Task: estimate the r²SCAN result for Ge migration by the vacancy mechanism in ScAl (Pm-3m) (on Al's site, paired with a vacancy of Al) (remark: not checked against measurements).
Answer: solute–vacancy binding enthalpy at 0 K (positive when the pair is bound) 0.35 eV

Task: estimate the PBEsol on r2SCAN geometries result for Pt diffusing by the vacancy mechanism in NV2 (P-31m) (on V's site, paired with a vacancy of V) (remark: not checked against measurements).
Answer: solute–vacancy binding enthalpy at 0 K (positive when the pair is bound) 0.55 eV

Task: estimate the RPBE on r2SCAN geometries result for Ru diffusing by the vacancy mechanism in AlIr (Pm-3m) (on Ir's site, paired with a vacancy of Ir) (remark: not checked against measurements).
Answer: solute–vacancy binding enthalpy at 0 K (positive when the pair is bound) -0.06 eV

Q: What does optB86b-vdW on r2SCAN geometries give for Ca diffusing by the vacancy mechanism in AlNi (Pm-3m) (on Al's site, paired with a vacancy of Al) (remark: not checked against measurements; in the lowest pair an atom of Ni has filled the Al vacancy and left its own site empty)?
A: The solute–vacancy binding enthalpy at 0 K (positive when the pair is bound) is 0.64 eV.